Computed values

RbCu2VS4 (Ama2) / Boltzmann equation in r²SCAN / share of the lattice thermal conductivity that is tunnelling between modes at 300 K by the Boltzmann equation in r2SCAN: 12.00 % / ratio of the best direction's lattice thermal conductivity to the worst's at 300 K by the Boltzmann equation in r2SCAN: 3.74 / lattice thermal conductivity in its worst direction at 300 K by the Boltzmann equation in r2SCAN: 0.35 W/(m K) / mean width of the phonons, as a share of their frequency, at 300 K by the Boltzmann equation in r2SCAN: 3.40 % / mean lattice thermal conductivity in r2SCAN at 300 K: 0.80 W/(m K)
Pr3GaO6 (Cmc21) / HSE06 (remark: 4f levels left out) / calculated least direct gap: 5.44 eV
ZnSnNb2O8 (C2/c) / r²SCAN / density: 6.02 g/cm³ / energy above competing phases: 7 meV/atom / cohesive energy: 5.81 eV/atom
trigonal CaMn<sub>2</sub>As<sub>2</sub> (#164) / r²SCAN (remark: without scattering by spins) / lattice thermal conductivity along a at 300 K by the Boltzmann equation in r2SCAN: 7.79 W/(m K) / lattice thermal conductivity along b at 300 K by the Boltzmann equation in r2SCAN: 7.79 W/(m K) / lattice thermal conductivity along c at 300 K by the Boltzmann equation in r2SCAN: 5.41 W/(m K) / mean lattice thermal conductivity with one isotope of each element at 300 K by the Boltzmann equation in r2SCAN: 7.03 W/(m K) / lattice thermal conductivity in its best direction at 300 K by the Boltzmann equation in r2SCAN: 7.79 W/(m K)